First-principles data

## HfNbTa2Ge2 (space group Cmcm)
HSE06 results
computed band-gap energy: 0.00 eV

## Al3P2As (space group I-4m2, #119)
r²SCAN results
minimum optical phonon frequency ω_min at the Γ point (imaginary modes negative): 117.3 cm^-1
average κ_L at 300 K: 55.29 W/(m K)
phonon thermal conductivity perpendicular to the c-axis at 300 K: 63.17 W/(m K)
Tr(κ_L)/3 at 300 K with zero isotopic mass variance: 55.29 W/(m K)

## Mo6Ta4TiZr (space group C2/m, #12), at 7.5 GPa
PET-OMat-S (machine-learned potential) results
remark: without LO-TO splitting
highest phonon wavenumber at q = 0 (without LO–TO splitting): 260 cm^-1

## Y3Zn2Ga (space group P4/mmm)
HSE06 results
stiffness matrix element C33: 94.53 GPa
stiffness matrix element C44: 57.88 GPa
VRH Poisson's ratio: 0.238
polycrystalline longitudinal elastic wave velocity v_l: 4.557 km/s
speed of sound (shear waves, polycrystal): 2.671 km/s
Debye temperature from elastic constants: 309.9 K